Calculated properties

orthorhombic Lu6PS4 (Cmcm)
functional: r2SCAN+rVV10
DOS near EF (about ±0.4 eV): 0.470 states/eV per atom

K2LaYO4 (P2/m), Rb substituting for K (site 2 of 2), 1 in 8
functional: LDA
remark: doubtful: it includes the strain energy of another functional's geometry
substitutional energy: 0.3 eV

cubic CrIrAl2 (Fm-3m)
functional: GGA-PBEsol
single-crystal elastic constant C12: 150.0 GPa
single-crystal elastic constant C44: 124.3 GPa
highest spin magnetic moment among all atomic sites: 2.624 μ_B
isotropic Poisson ratio (VRH): 0.292
polycrystalline longitudinal sound velocity: 5.789 km s⁻¹
transverse elastic wave velocity in the polycrystal: 3.138 km s⁻¹

monoclinic Sn3GeSi6 (Cm)
functional: GGA-PBEsol
a-axis length: 7.084 Å
b: 4.090 Å
c-axis length: 16.93 Å

Cd3ZnS3Te (Pm)
functional: PET-MAD-S 1.6 (machine-learned potential)
polycrystalline shear modulus in the Voigt-Reuss-Hill approximation: 16.43 GPa
Young's modulus (Voigt–Reuss–Hill average): 44.91 GPa
isotropic Poisson ratio (VRH): 0.367
polycrystalline longitudinal sound velocity: 3.954 km s⁻¹
transverse elastic wave velocity in the polycrystal: 1.814 km s⁻¹
Debye temperature from elastic constants: 205.3 K

tetragonal MnFe5Ni6 (P4/mmm), substitutional Co on the Ni site (Co_{Ni}) (site 1 of 3), Co doping level: 16.7%
functional: r²SCAN
a-axis length: 2.638 Å
c-axis length: 19.85 Å
doped-site bond distance d_avg, averaged over the 12 nearest neighbours: 2.499 Å
per-atom volume change ΔV/V0: 1.452 %

MnPt2Se6, neutral vacancy on the Se sublattice (V_{Se}) (next to 1 Mn and 2 Pt) in a sheet, 27-atom host supercell
functional: GGA-PBEsol
E_vac − EF: 5.3 eV

cubic Cs2RbGaF6(110) (Fm-3m), 9.7 Å slab
functional: HISS
calculated E_gap: 7.9 eV

tetragonal Hf2ZrAuN (P4/mmm)
functional: MS2
DOS near EF (about ±0.4 eV): 0.583 states/eV per atom

Ag2Al2S3Te (C2)
functional: TPSS
formation energy: -0.6 eV atom⁻¹

cubic Sc2RuNi (Fm-3m)
functional: LAK
DOS near EF (about ±0.4 eV): 0.402 states/eV per atom

rhombohedral CsZn2BO3Cl2 (R32)
functional: HSE
calculated largest eigenvalue gap in the neighborhood of the Fermi level: 5.571 eV
calculated energy separation between the highest filled and lowest empty states: 5.571 eV

tetragonal Ag2ZnSnS4 (silver zinc tin sulfide) (I-42m), substitutional Nb on the Sn site (Nb_{Sn}), 1 out of 4
functional: GGA-PBEsol
remark: doubtful: the moment doesn't fit the electron count, so bands are partly filled on this k-mesh
total spin moment per cell: 0.556 μ_B
highest spin magnetic moment among all atomic sites: 0.313 μ_B

ZnAl2O4 spinel (Fd-3m), Au substituting for Al, 1 in 16
functional: mTASK
total spin moment per cell: 2 μ_B
highest spin magnetic moment among all atomic sites: 0.882 μ_B

Hf2Ni2Zn3 (C2/m), (100) surface, 8.2 Å film
functional: LDA
remark: doubtful: it includes the strain energy of another functional's geometry
surface energy: 2.2 J m-2

cubic PdAu7 (Fm-3m), substitutional Ag on the Au site (Ag_{Au}) (next to 12 Au), Ag doping level: 14.3%
functional: HSE
DOS near EF (about ±0.4 eV): 0.254 states/eV per atom